r²SCAN+rVV10 gives the reaction SiH3(g) + Cl* → SiH3Cl(g) (abstraction by a radical) at a surface Si atom on Si(001)-2x1:Cl (lateral cell area of 2.36 nm²) a ZPE shift of the forward reaction barrier, from the adsorbed state of 0.01 eV, a zero-point vibrational energy (ZPVE) correction to the TS energy, relative to the separated reactants of 0.03 eV, a zero-point energy correction to the adsorption energy before reaction of 0.02 eV and a ZPE contribution to the overall reaction energy, with reactants and products both at infinite separation of 0.09 eV.
r²SCAN+rVV10 gives the reaction O-WCl4* + SiH4 → O-WHCl3* + SiH3Cl (ligand swap with a co-reactant; following O-H* + WCl5 → O-WCl4* + HCl; the grafted W is bonded to one O and one OH of the surface) on α-cristobalite SiO2(101) surface with a single-silanol density of 4.9 nm⁻² (lateral cell area of 1.63 nm²) a ZPE shift of the forward reaction barrier, from the adsorbed state of 0.01 eV, a zero-point vibrational energy (ZPVE) correction to the TS energy, relative to the separated reactants of 0.05 eV, a zero-point energy correction to the adsorption energy before reaction of 0.04 eV and a ZPE contribution to the overall reaction energy, with reactants and products both at infinite separation of 0.01 eV.
r²SCAN+rVV10 predicts that the reaction NH2* + HCOOH → O2CH* + NH3 (surface group's replacement) on β-Si3N4(10-10) with 4.5 NH2 and 4.5 NH per nm² (1.32 nm² cell) has a ZPE shift of the forward reaction barrier, from the adsorbed state of 0.08 eV, a zero-point vibrational energy (ZPVE) correction to the TS energy, relative to the separated reactants of 0.07 eV, a zero-point energy correction to the adsorption energy before reaction of -0.01 eV and a ZPE contribution to the overall reaction energy, with reactants and products both at infinite separation of -0.06 eV.
r²SCAN+rVV10 gives the etch step (*Ge)(*GeH)2GeH + HF(g) → (*Ge)(*GeH)2GeF + H2(g) (HF replacing H) on Ge(110):H (1 H per top Ge) (1.36 nm² slab model) a zero-point energy term ΔZPE in the reaction barrier from the adsorbed state of -0.07 eV, a zero-point vibrational energy (ZPVE) contribution to the transition state energy relative to isolated reactants of -0.05 eV, a ZPE correction to the reactant adsorption energy of 0.02 eV and a zero-point vibrational energy (ZPVE) correction to the reaction energy, with reactants and products at infinite separation of -0.12 eV.
r²SCAN+rVV10 predicts that the reaction O-HfCl3* + H2O → O-HfCl2(OH)* + HCl (co-reactant's ligand exchange; following O-H* + HfCl4 → O-HfCl3* + HCl; the grafted Hf is bonded to two O and one OH of the surface) on hydroxylated monoclinic ZrO2(-111), with 4.5 bridging OH per nm² (1.33 nm² cell) (remark: the saddle covers only part of the step) has a ZPE shift of the forward reaction barrier, from the adsorbed state of -0.05 eV and a zero-point vibrational energy (ZPVE) correction to the TS energy, relative to the separated reactants of 0.06 eV.
r²SCAN+rVV10 predicts that the reaction SiH2Cl* → SiH2* + Cl* (decomposition of an adsorbed fragment; the group's Cl moves to a surface Si atom that is three or more bonds from its site, and its Si atom bonds to a surface Si atom that is two bonds from its site) at the two atoms of one dimer (Si-SiH2Cl and Si-Cl) on otherwise bare Si(001)-2×1 with one C atom in the nearest like top site that isn't bonded to the site (lateral cell area of 2.36 nm²) has a zero-point correction to the activation barrier of -0.02 eV.
r²SCAN+rVV10 gives the etch step (*Ge)SiF3 + HF(g) → *GeH + SiF4(g) (HF breaking the last Si-Ge back bond; once the site has reacted with 2 F2) on Si0.5Ge0.5(100) (2×1) reconstruction with one F on each atom of the dimers (initial first coordination shell of one Si: F at 1.56, 1.59, 1.59 Å and Ge at 2.36 Å, in-plane cell area 1.22 nm²) (remark: one random arrangement of the alloy; other bonds change too; the saddle covers only a later part of the step) a vibrational zero-point correction to ΔE‡, relative to the first structure on the path of -0.10 eV and a ZPE correction to ETS (referenced to separated reactants) of 0.00 eV.
r²SCAN+rVV10 predicts that the ligand transfer O* + BBr3 → O-BBr2* + Br*, which hands Br to a top Al atom (originally bonded to 3 O) on clean (0001) facet of α-Al2O3 (A = 1.37 nm² per surface cell) has a difference in zero-point energy between the transition state and the adsorbed state (TS minus adsorbed) of -0.01 eV, a ZPE correction to ETS (referenced to separated reactants) of -0.02 eV, a zero-point correction to the adsorption energy before reaction of 0.01 eV and a ZPE correction to the reaction energy (separated reactants → product) of 0.02 eV.
r²SCAN+rVV10 predicts that the etch step SF6(g) → F (on 1 Al) + SF5 (on 2 Ru), where the SF5 is held only through its F, with no bond from its S to the surface (SF6 breaking its S-F bond) on bare RuAl(110) (1.00 nm² cell) (remark: r2SCAN+rVV10's magnetism here may be an artefact) has a difference in zero-point energy between the transition state and the adsorbed state (TS minus adsorbed) of -0.13 eV, a ZPE correction to ETS (referenced to separated reactants) of -0.13 eV, a zero-point correction to the adsorption energy before reaction of 0 eV and a ZPE correction to the reaction energy (separated reactants → product) of -0.15 eV.
r²SCAN+rVV10 predicts that the reaction NH3(g) → NH2* + H* (dissociative adsorption; NH2 goes to the Al atom and H to the N atom) at two bonded surface atoms (bare Al and bare N) on clean AlN(11-20) surface (lateral cell area of 1.07 nm²) has a ZPE shift of the forward reaction barrier, from the adsorbed state of -0.16 eV, a zero-point vibrational energy (ZPVE) correction to the TS energy, relative to the separated reactants of -0.03 eV, a zero-point energy correction to the adsorption energy before reaction of 0.13 eV and a ZPE correction to the reaction energy, separated reactants → product of 0.05 eV.
r²SCAN+rVV10 gives the etch step *MoOCl3 + *Cl → MoOCl4(g) (the Mo is an adatom, and takes Cl from the terrace) on Mo(110) with a terrace Cl density of 5.4 per nm² (A = 1.12 nm² per surface cell) (remark: the saddle may be that of another motion) a zero-point correction to the activation barrier of 0.00 eV.
r²SCAN+rVV10 predicts that the reaction In(CH3)3(g) → In(CH3)2* + CH3* (dissociative adsorption; In(CH3)2 goes to the P atom and CH3 to the In atom) at the two atoms of one dimer (bare In and bare P) on pristine mixed-dimer-terminated InP(001)-2×4 (lateral cell area of 2.77 nm²) has a ZPE shift of the forward reaction barrier, from the adsorbed state of 0.00 eV, a zero-point vibrational energy (ZPVE) correction to the TS energy, relative to the separated reactants of 0.03 eV, a zero-point energy correction to the adsorption energy before reaction of 0.02 eV and a ZPE correction to the reaction energy, separated reactants → product of 0.04 eV.
r²SCAN+rVV10 gives the reaction H* + H* → H2(g) (recombinative desorption) at two top atoms that surface each other across a trough (Ga-H and N-H) on otherwise clean GaN(10-10) surface (lateral cell area of 1.32 nm²) a zero-point correction to the activation barrier of -0.12 eV and a zero-point energy correction to the reaction energy to the separated products of -0.23 eV.